Computed values

- Mg6Zn11As2Te14 [Fmm2, No. 42]: DFT (r2SCAN) shear modulus μ 19 GPa, Young's modulus E 50 GPa
- Ba6Mg19Al4 [F-43m]: DFT (r2SCAN) shear modulus μ 23 GPa, Young's modulus E 54 GPa
- BaCu2Te2 [Pnma]: r²SCAN+rVV10 shear modulus μ 25 GPa, Young's modulus E 66 GPa
- Ti4InAlN2 [Pmmn, No. 59]: DFT (r2SCAN) shear modulus μ 113 GPa, Young's modulus E 275 GPa
- Sr3GeSi2O9 [C2/c, No. 15]: r²SCAN+rVV10 shear modulus μ 43 GPa, Young's modulus E 110 GPa
- Ti4Hg2Zn3 [I4/mmm]: DFT (r2SCAN) shear modulus μ 39 GPa, Young's modulus E 104 GPa
- FeIr4 [I4/m]: DFT (r2SCAN) shear modulus μ 177 GPa, Young's modulus E 449 GPa
- LiNi15Th16N32 [I4/m, No. 87]: DFT (r2SCAN) shear modulus μ 91 GPa, Young's modulus E 234 GPa
- PtHg [P4/mmm, No. 123]: DFT (r2SCAN) shear modulus μ 36 GPa, Young's modulus E 102 GPa
- BiCu6O8 [R-3, No. 148]: DFT (r2SCAN) shear modulus μ 35 GPa, Young's modulus E 98 GPa
- LiRh3Ga2 [Cmmm, No. 65]: DFT (r2SCAN) shear modulus μ 86 GPa, Young's modulus E 222 GPa
- Ti9C6Sb2Cl4 [C2/m, No. 12]: DFT (r2SCAN) shear modulus μ 42 GPa, Young's modulus E 111 GPa